DFT results

Formula & Space group & Case & Method & Median mean free path of heat-carrying phonons [nm] & Median heat-carrier speed [km/s] & Median lifetime of the phonons responsible for heat conduction [ps] \\
\hline
ordered AgGa$_{0.5}$Al$_{0.5}$O$_2$ & No. 82 & temp. 300 K & r2SCAN meta-GGA & 1.9 & 1.7 & 1.5 \\
orthorhombic Ca$_3$Mn$_2$O$_7$ & No. 36 & temp. 300 K & r²SCAN+U & 40 & 4.4 & 9.6 \\